ClF3 adsorbed on Si(111), with one H on each top Si atom (coverage 0.87 per nm², reacted: split into FCl (unbound) and 2 × F (on Si), 2 Cl-F bonds opened) was studied in rev-vdW-DF2//r2SCAN+rVV10 (remark: not checked against measurements; other products may be lower), where its reactive adsorption energy E_ads vs. gas-phase adsorbate (more negative = stronger binding) equals -5.79 eV.

Hf(NEtMe)4 adsorbed on α-cristobalite SiO2(101) with 4.9 single silanols per nm² (coverage 0.61 per nm², reacted: HfC12H34N4 (with H2 from the surface, on O)) was studied in r2SCAN+rVV10 (remark: this method missed its lab check; other products may be lower), where its reactive adsorption energy E_ads vs. gas-phase adsorbate (more negative = stronger binding) equals -2.93 eV.